With PBE, we obtain for BaSrH3NSe6 (P-62c) (remark: doubtful: the gap is so narrow that the bands may be crossed or inverted) a calculated energy gap of 0.12 eV. Calculations on an Al2In3P4Sb(010) slab (Cm) (slab thickness = 8.2 Å) with PBEsol yield a calculated energy gap of 1.20 eV. With optB88-vdW, we obtain for a ZrGeSi(010) slab (Fdd2) (slab thickness = 9.1 Å) a calculated energy gap of 0.00 eV. With PBEsol, we obtain for a (11-20) surface slab of GeTe (approx. thickness 10 Å, Cd instead of the outermost Ge) a calculated energy gap of 0.00 eV. Calculations on InCo2Zr2 (P4/mbm) with PBEsol yield a calculated energy gap of 0.00 eV. Calculations on a WOS(100) slab (Cmmm) (slab thickness = 13.8 Å) with PBEsol yield a calculated energy gap of 0.00 eV. Calculations on Al3BP4 (P-43m) with PBEsol yield a calculated energy gap of 0.99 eV. With PBEsol, we obtain for a Ca2NCl(11-20) slab (P-3m1) (slab thickness = 5.4 Å) a calculated energy gap of 0.72 eV.